DFT results

At the optB86b-vdW level, Sn6SiGe3 in Imm2 (remark: doubtful: it includes the strain energy of another functional's geometry) shows a mixing energy relative to Sn3Si2 and Sn3Ge2 in the Imma structure of 4.146 meV atom⁻¹.